{"formula": "K4NaLi3S2Se2", "sg": "Fmm2", "xc": "r²SCAN+SOC", "mean electron mass [m_e]": 0.32}
{"formula": "MgY3O", "sg": "Pm-3m", "case": "on the lattice of MgSc3O", "xc": "DFT-r2SCAN", "mean distance to the nearest neighbour [Å]": 2.425, "mean distance from the Y site to its 2 nearest neighbours [Å]": 2.240}
{"formula": "Hf6Mn3NiIr2", "sg": "Immm", "xc": "MACE-MPA-0 (machine-learned potential)", "energy of formation [eV/atom]": -0.53}
{"formula": "RbK3N4F2", "sg": "Cm", "xc": "r²SCAN+SOC", "volume [Å³/atom]": 19.1}
{"formula": "Rh4Ni", "sg": "Immm", "xc": "DFT-r2SCAN", "energy of formation [eV/atom]": 0.04}
{"formula": "HfIr5Al4", "sg": "P4/mmm", "xc": "SevenNet-0 (machine-learned potential)", "lowest optical phonon at the zone centre (negative if imaginary) [cm⁻¹]": 35.16}
{"formula": "MgSc2HfO6", "sg": "R-3", "xc": "PET-OMAD-S+D3(BJ) (machine-learned potential)", "bulk modulus [GPa]": 127}
{"formula": "MgZnSeTe", "sg": "R3m", "xc": "DFT (LDA)", "mean electron mass [m_e]": 0.12}